Relaxed structures from a DFT study of Mn on Ga's site next to Si on Ga's site in GaN (P63mc)

They can include metastable forms, forms that only their symmetry keeps from distorting, and reference structures, such as a clean host or a free molecule. Many lattices were held, and may come from another functional. Learned potentials proposed many of the starting structures, and made any amorphous part.

A supercell with the defect (34 Ga, 1 Mn, 36 N and 1 Si atoms, charge +1, net moment 4 μB), relaxed in r2SCAN:
72
Lattice="-7.9599 2.7574 5.1846 7.9599 -2.7574 5.1846 4.7759 8.2721 5.1846" pbc="T T T"
N 0.02 1.837 1.913
Ga -1.571 0.918 2.584
Ga 1.613 0.929 2.55
N 6.37 -1.84 4.541
N -1.565 0.91 4.546
N 1.603 0.926 4.5
N -0.001 3.664 4.55
N 4.764 0.921 4.559
N -3.175 3.627 4.575
N 3.18 3.673 4.555
Ga 4.777 -0.923 5.181
Ga -3.167 1.801 5.195
Ga 0.022 1.828 5.166
Ga 3.169 1.834 5.178
Ga 6.355 1.837 5.193
Ga -1.592 4.585 5.195
Ga 1.586 4.602 5.178
Ga 4.772 4.591 5.19
Ga 3.182 7.351 5.188
N 4.783 -0.923 7.136
N -3.149 1.829 7.147
N -4.721 4.624 7.106
N -1.568 4.577 7.146
N 1.585 4.606 7.133
N 7.947 4.597 7.143
N -0.016 7.379 7.136
N 3.188 7.352 7.139
N 6.379 7.364 7.099
N 0.133 1.764 7.165
N 3.042 1.762 7.189
N 6.328 1.826 7.153
N 4.751 4.571 7.15
Ga -1.57 0.897 7.783
Si 1.577 0.913 7.76
Ga 4.75 0.894 7.797
Ga 7.95 0.914 7.774
Ga -3.161 3.671 7.783
Ga 0.023 3.675 7.785
Ga 3.147 3.682 7.798
Ga 6.358 3.671 7.788
Ga 9.544 3.686 7.781
Ga -1.586 6.43 7.785
Ga 4.783 6.433 7.768
Ga 7.967 6.438 7.772
Ga -4.767 6.462 7.777
Ga 1.585 6.453 7.777
Ga 0.009 9.209 7.779
N 1.554 0.9 9.514
N -0.009 3.683 9.729
N 6.357 3.664 9.739
N 9.546 3.683 9.733
N -1.598 6.43 9.737
N 4.795 6.438 9.73
N 7.953 6.441 9.733
N 1.58 6.455 9.729
N -3.184 9.189 9.729
N 0.003 9.194 9.724
N 3.148 3.722 9.755
Ga 0.004 1.842 10.33
Mn 3.205 1.85 10.345
Ga 6.373 7.375 10.348
Ga -1.588 10.116 10.329
Ga 1.564 4.626 10.384
Ga 4.774 4.6 10.377
Ga 7.948 4.596 10.366
Ga 3.188 7.342 10.36
Ga -0.013 7.358 10.373
N 1.58 4.603 12.334
N 4.795 4.623 12.329
N 3.186 7.348 12.315
N 6.372 7.508 12.349
Ga 4.776 6.456 12.968

A supercell with the defect (34 Ga, 1 Mn, 36 N and 1 Si atoms, charge +1, net moment 4 μB), relaxed in HSE06:
72
Lattice="-7.9599 2.7574 5.1846 7.9599 -2.7574 5.1846 4.7759 8.2721 5.1846" pbc="T T T"
N 0.019 1.836 1.913
Ga 1.61 0.927 2.55
Ga -1.573 0.916 2.583
N 6.365 -1.841 4.541
N -1.566 0.91 4.547
N 1.603 0.927 4.5
N 4.763 0.921 4.558
N -3.17 3.625 4.578
N 0.001 3.663 4.55
N 3.181 3.672 4.554
Ga 4.774 -0.923 5.179
Ga -3.167 1.8 5.195
Ga 0.021 1.827 5.164
Ga 3.169 1.835 5.176
Ga 6.355 1.837 5.191
Ga -1.588 4.585 5.195
Ga 1.587 4.6 5.178
Ga 4.773 4.591 5.189
Ga 3.18 7.349 5.187
N 4.783 -0.923 7.137
N -3.15 1.829 7.148
N -4.721 4.623 7.105
N -1.567 4.578 7.147
N 1.585 4.606 7.134
N 4.753 4.572 7.15
N 7.947 4.596 7.143
N -0.015 7.379 7.137
N 3.188 7.351 7.139
N 6.379 7.365 7.098
N 0.131 1.764 7.166
N 3.043 1.763 7.192
N 6.329 1.825 7.153
Ga -1.573 0.895 7.783
Si 1.576 0.913 7.761
Ga 4.752 0.891 7.797
Ga 7.951 0.914 7.773
Ga -3.159 3.671 7.782
Ga 0.025 3.677 7.786
Ga 3.149 3.686 7.799
Ga 6.359 3.67 7.787
Ga 9.543 3.684 7.782
Ga -1.585 6.433 7.784
Ga 4.783 6.433 7.767
Ga 7.966 6.437 7.77
Ga -4.766 6.463 7.775
Ga 1.585 6.452 7.777
Ga 0.011 9.209 7.78
N 1.547 0.896 9.516
N -0.009 3.682 9.73
N 6.357 3.665 9.74
N 9.546 3.682 9.734
N -1.598 6.43 9.738
N 4.795 6.443 9.731
N 7.951 6.442 9.733
N 1.58 6.454 9.73
N -3.186 9.187 9.73
N 0.002 9.194 9.725
N 3.151 3.73 9.756
Ga -0.002 1.841 10.328
Mn 3.209 1.854 10.343
Ga 6.373 7.378 10.347
Ga -1.591 10.112 10.327
Ga 1.565 4.626 10.382
Ga 4.777 4.606 10.376
Ga 7.949 4.597 10.366
Ga 3.188 7.343 10.36
Ga -0.012 7.357 10.372
N 1.58 4.602 12.334
N 4.796 4.624 12.33
N 3.186 7.348 12.317
N 6.371 7.507 12.349
Ga 4.774 6.456 12.969

A supercell with the defect (34 Ga, 1 Mn, 36 N and 1 Si atoms, charge +1, net moment 4 μB), relaxed in PBEsol:
72
Lattice="-7.9599 2.7574 5.1846 7.9599 -2.7574 5.1846 4.7759 8.2721 5.1846" pbc="T T T"
N 0.021 1.837 1.914
Ga 1.616 0.931 2.546
Ga -1.571 0.918 2.584
N 6.373 -1.839 4.541
N -1.566 0.91 4.545
N 1.603 0.926 4.498
N 4.764 0.92 4.556
N -3.191 3.631 4.581
N -0.005 3.666 4.55
N 3.179 3.675 4.553
Ga 4.778 -0.923 5.181
Ga -3.168 1.802 5.195
Ga 0.021 1.828 5.163
Ga 3.17 1.835 5.174
Ga 6.353 1.837 5.193
Ga -1.599 4.585 5.196
Ga 1.585 4.602 5.179
Ga 4.772 4.592 5.19
Ga 3.183 7.351 5.188
N 4.784 -0.923 7.136
N -3.15 1.829 7.146
N -4.717 4.628 7.094
N -1.569 4.578 7.145
N 1.585 4.605 7.135
N 7.947 4.597 7.143
N -0.016 7.377 7.136
N 3.188 7.352 7.139
N 6.38 7.364 7.099
N 0.128 1.768 7.162
N 3.049 1.767 7.181
N 6.327 1.826 7.154
N 4.75 4.571 7.152
Ga -1.57 0.898 7.783
Si 1.58 0.914 7.757
Ga 4.749 0.894 7.799
Ga 7.949 0.915 7.774
Ga -3.161 3.673 7.781
Ga 0.022 3.678 7.785
Ga 3.148 3.681 7.8
Ga 6.358 3.672 7.788
Ga 9.544 3.685 7.783
Ga -1.587 6.431 7.786
Ga 4.783 6.433 7.769
Ga 7.968 6.438 7.772
Ga -4.767 6.462 7.775
Ga 1.586 6.452 7.778
Ga 0.011 9.207 7.78
N 1.567 0.907 9.522
N -0.01 3.684 9.729
N 6.356 3.664 9.739
N 9.547 3.684 9.734
N -1.599 6.43 9.738
N 4.793 6.435 9.73
N 7.955 6.44 9.733
N 1.581 6.453 9.729
N -3.182 9.191 9.73
N 0.004 9.192 9.723
N 3.144 3.707 9.761
Ga 0.007 1.845 10.332
Mn 3.2 1.85 10.346
Ga 6.373 7.374 10.346
Ga -1.583 10.116 10.331
Ga 1.564 4.623 10.385
Ga 4.773 4.595 10.378
Ga 7.948 4.595 10.367
Ga 3.188 7.342 10.361
Ga -0.012 7.356 10.374
N 1.579 4.603 12.334
N 4.795 4.623 12.329
N 3.186 7.348 12.316
N 6.373 7.5 12.346
Ga 4.775 6.455 12.969

A supercell with the defect (34 Ga, 1 Mn, 36 N and 1 Si atoms, charge +1, net moment 4 μB), relaxed in RPBE:
72
Lattice="-7.9599 2.7574 5.1846 7.9599 -2.7574 5.1846 4.7759 8.2721 5.1846" pbc="T T T"
N 0.022 1.837 1.912
Ga 1.618 0.932 2.546
Ga -1.569 0.918 2.584
N 6.374 -1.839 4.541
N -1.564 0.91 4.546
N 1.603 0.926 4.497
N 4.763 0.92 4.558
N -3.19 3.628 4.579
N -0.005 3.665 4.551
N 3.179 3.674 4.555
Ga 4.779 -0.923 5.18
Ga -3.167 1.8 5.195
Ga 0.022 1.828 5.165
Ga 3.169 1.835 5.177
Ga 6.353 1.837 5.194
Ga -1.6 4.584 5.196
Ga 1.584 4.602 5.178
Ga 4.772 4.593 5.191
Ga 3.183 7.351 5.188
N 4.785 -0.923 7.136
N -3.148 1.829 7.147
N -4.716 4.629 7.098
N -1.568 4.576 7.146
N 1.585 4.606 7.134
N 7.946 4.597 7.143
N -0.017 7.378 7.136
N 3.189 7.351 7.139
N 6.38 7.365 7.098
N 0.134 1.765 7.164
N 3.043 1.764 7.185
N 6.325 1.825 7.155
N 4.749 4.57 7.152
Ga -1.567 0.898 7.782
Si 1.58 0.914 7.755
Ga 4.746 0.895 7.799
Ga 7.948 0.915 7.774
Ga -3.161 3.672 7.783
Ga 0.024 3.675 7.784
Ga 3.147 3.679 7.8
Ga 6.358 3.671 7.788
Ga 9.544 3.686 7.782
Ga -1.587 6.429 7.785
Ga 4.784 6.432 7.768
Ga 7.969 6.439 7.772
Ga -4.767 6.463 7.776
Ga 1.585 6.453 7.777
Ga 0.01 9.209 7.778
N 1.565 0.906 9.513
N -0.011 3.684 9.729
N 6.355 3.663 9.739
N 9.547 3.684 9.734
N -1.599 6.429 9.739
N 4.795 6.435 9.73
N 7.954 6.44 9.733
N 1.58 6.454 9.729
N -3.181 9.191 9.73
N 0.003 9.192 9.723
N 3.143 3.71 9.76
Ga 0.009 1.844 10.33
Mn 3.195 1.847 10.346
Ga 6.373 7.375 10.347
Ga -1.583 10.118 10.329
Ga 1.562 4.625 10.385
Ga 4.772 4.595 10.378
Ga 7.947 4.595 10.367
Ga 3.189 7.341 10.359
Ga -0.013 7.356 10.374
N 1.578 4.603 12.335
N 4.796 4.624 12.33
N 3.187 7.348 12.315
N 6.374 7.508 12.347
Ga 4.778 6.457 12.968
